| Crystal | Case | Theory | Remark | Result |
|---|---|---|---|---|
| aqueous-phase oxidation of SiH₂(GeH₃)-GeH₃ (a cluster representing SiGe) at the Si-Ge bond by the HO₂⁻ ion | 4 additional explicit water molecules, 1 M etchant, stepwise oxidation | LC-ωPBE-D3(BJ)/SMD//B3LYP-D4 | this method missed its lab check; ωB97M-V's barriers for Ge and SiGe are far above those from measured etch rates | Δ‡G at 25 °C (greatest increase from the reactants or any preceding local minimum) 75.3 kJ/mol; log10 of the Eyring rate constant per bond (s⁻¹) at 25 °C and 1 M etchant -0.4 |
| hydroxylated monoclinic ZrO2(001), with 7.5 bridging OH per nm² | C atom (in C6H16HfN2; bonded to 3 H and C; C-C 1.53 Å) of the adsorbed product of the step O-H* + O-Hf(NEtMe)3* → (O)2Hf(NEtMe)2* + HNEtMe (earlier: Hf(NEtMe)4 binds at O-H and loses NEtMe as HNEtMe), coverage 0.93 per nm² | r2SCAN+rVV10 | the product may have lower forms | d_C-H 1.09 Å; vertical distance above the highest heavy atom of the adsorbate-free surface 2.7 Å |